DFT results

- tetragonal Cd2HgZnSe4 (P-4m2, no. 115): Stillinger-Weber (force field) lowest optical phonon at the zone centre (negative if imaginary) 54.13 cm⁻¹